First-principles data

Compound & Symmetry & Case & Method & Remark & Absolute Seebeck coefficient S(T = 900 K) at doping level N = 1e+18 cm⁻³ [μV K⁻¹] & Absolute Seebeck coefficient S(T = 900 K) at doping level N = 1e+19 cm⁻³ [μV K⁻¹] & Absolute Seebeck coefficient S(T = 900 K) at doping level N = 1e+20 cm⁻³ [μV K⁻¹] & Absolute Seebeck coefficient S(T = 900 K) at doping level N = 1e+21 cm⁻³ [μV K⁻¹] \\
\hline
Ba2Ge5Si3O18 & P-6 & holes & r2SCAN with spin–orbit coupling & - & 790 & 592 & 393 & 195 \\
perovskite LiNiH₃ & - & holes & r2SCAN with spin–orbit coupling & The undoped crystal's own electrons and holes change the coefficient by 10 μV/K or more up to 10²¹ per cm³ at 300 K, up to 10²¹ at 600 K and up to 10²¹ at 900 K, and the second set's often at heavier doping and lower temperature too. Those values, of which some even have their sign reversed, hang on the overlap, and on giving electrons and holes the same relaxation time. r2SCAN can close a real gap. HSE06 gives these bands no gap & -5 & -5 & -5 & -6 \\
SrZrGe₂O₇ & C2, no. 5 & holes & HSE06 with spin–orbit coupling & - & 821 & 623 & 425 & 229 \\
double perovskite NaLaMgTeO₆ & - & holes & HSE06 with spin–orbit coupling & - & 842 & 644 & 445 & 249 \\